{"formula": "film of cubic LiZnN(110) on orthorhombic GeS(100)", "xc": "r2SCAN+rVV10 with HSE06 band edges", "valence band offset of LiZnN with respect to GeS [eV]": 0.22, "conduction band offset of LiZnN with respect to GeS [eV]": 0.43}
{"formula": "F-43m TmNiSb(100) on P4/nmm AgLaOS(001)", "xc": "r2SCAN+rVV10 with HSE06 band edges", "remark": "4f levels left out", "valence band offset of TmNiSb with respect to AgLaOS [eV]": 1.55, "conduction band offset of TmNiSb with respect to AgLaOS [eV]": -0.46}
{"formula": "P-4m2 AlGaAs2(112) [zincblende (110)] on Pnma LaLuO3(100)", "xc": "r2SCAN+rVV10 with HSE06 band edges", "valence band offset of AlGaAs2 with respect to LaLuO3 [eV]": 2.68, "conduction band offset of AlGaAs2 with respect to LaLuO3 [eV]": -2.13}
{"formula": "film of tetragonal Ba2ZrO4(001) on rhombohedral CaSnF6(11-20)", "xc": "r2SCAN+rVV10 with HSE06 band edges", "valence band offset of Ba2ZrO4 with respect to CaSnF6 [eV]": 5.87, "conduction band offset of Ba2ZrO4 with respect to CaSnF6 [eV]": 2.51}